β-SiC, Hf-for-Si substitution by DD-RSH-CAM => distance from the Hf atom to its nearest neighbour, C (charge 0) 2.10 Å, displacement of the Hf atom from the lattice site (charge 0) 0.01 Å